Computed values

r2SCAN predicts that an O atom (bonded to 1 In and 2 Ga; to 1 In, 2 Ga and 1 Zn without the defect; 2.37 Å from the defect) at interstitial H (charge -1; as a hydroxyl; nearest metals Ga at 2.3 Å, Ga at 2.3 Å, Zn at 2.4 Å, Zn at 2.5 Å and In at 3.2 Å) in a-InGaZnO₄ (cooling rate 270 K/ps) (remark: not checked against measurements; a learned potential made the glass; metals trap two of the electrons, and in HSE06 such forms are almost never as stable as charge +1; includes a lasting rearrangement of the glass; without the cell's charged background, about 0.2 eV higher per unit of positive charge; with the core hole its sign may differ) has an initial-state O 1s core-level binding energy shift relative to the O average in the defect-free film of -0.40 eV and an O 1s BE shift (initial state only, same atom, defective minus pristine) of -0.05 eV.